Simulation summary

With r2SCAN shifted to the HSE06 gap, we obtain for MnC4N6 in P42/mnm a long-wavelength refractive index of 1.64, an electronic dielectric constant of 2.70, a refractive index at 589 nm of 1.67, a birefringence Δn at long wavelengths of 0.461, an optical anisotropy Δn (589 nm) of 0.488 and an Abbe number of 37. With r2SCAN+rVV10 shifted to the HSE06 gap, we obtain for Cs2NaBi in P63/mmc a long-wavelength refractive index of 2.79, an electronic dielectric constant of 7.78, a refractive index at 589 nm of 2.94, a birefringence Δn at long wavelengths of 0.162, an optical anisotropy Δn (589 nm) of 0.651 and a direct-transition absorption onset at α = 1 × 10⁴ cm⁻¹ of 0.91 eV. With r2SCAN+U shifted to the HSE06 gap, we obtain for MnIn(BF4)F2 in C2 a long-wavelength refractive index of 1.52, an electronic dielectric constant of 2.32, a refractive index at 589 nm of 1.55, a birefringence Δn at long wavelengths of 0.043, an optical anisotropy Δn (589 nm) of 0.048 and an Abbe number of 23. Calculations on Ba2DyWO6 in C2/m with r2SCAN+U shifted to the HSE06 gap yield a long-wavelength refractive index of 2.18, an electronic dielectric constant of 4.77, a refractive index at 589 nm of 2.29, a birefringence Δn at long wavelengths of 0.012, an optical anisotropy Δn (589 nm) of 0.081 and a direct-transition absorption onset at α = 1 × 10⁴ cm⁻¹ of 2.60 eV.